Simulation summary

1. RhSi (P213), 0.2 atomic percent excess rhodium: r²SCAN + transition-state theory with r²SCAN vibrations (remark: this method missed its lab check on diffusion in compounds; a lower path may exist) diffusion activation energy Q of Rh for net transport, not tracer diffusion, at 300 °C 0.72 eV, log10 D_Rh (cm²/s) at 100 °C, net transport, not tracer -18.6, log10 D_Rh (cm²/s) at 300 °C, net transport, not tracer -14.7, log10 D_Rh (cm²/s) at 400 °C, net transport, not tracer -13.8, pre-exponential factor of the net-transport (not tracer) diffusion coefficient of Rh 5e-09 cm²/s, Va of D_Rh (net-transport diffusivity, not tracer) -0.21 atomic volumes